According to MACE-MPA-0 (machine-learned potential), MgVGe (P4/nmm) has an E_form of -0.24 eV per atom.

According to PBEsol, a chlorine substitutional on phosphorus (Cl(P)) in BaMnFeP2 (I-4m2) (1-in-10 replacement) has a substitution energy E_sub of 1.16 eV.

At the HSE06 level, Sr6SiGeN6 (R3) (remark: doubtful: it includes the strain energy of another functional's geometry) shows a ΔE_mix vs. R-3 Sr3GeN3 and R-3 Sr3SiN3 of -6.957 meV/atom.

According to HISS, W4Cr5 (I4/mmm) has a theoretical band gap of 0.00 eV.

At the WC level, the (110) facet of Pd3ZnIn2 (P4/mmm) (11.2 Å thick) (remark: doubtful: it includes the strain energy of another functional's geometry) shows a surface energy of 1.16 J m-2.

According to SG4, the (11-20) facet of ZnGaAsS (R3m) (9.8 Å thick) (remark: doubtful: it includes the strain energy of another functional's geometry) has a surface energy of 0.53 J m-2.

At the r2SCAN level, Pt2Au4GaSn5 (P1) (middle dopant pair) shows a density of states within about 0.4 eV of the Fermi energy of 0.356 states/eV per atom and an energy of the pair relative to the two isolated defects of 0.018 eV.

According to PBEsol, NiAg2Cu3Ir (Cm) has an atomic volume of 13.2 Å^3/atom.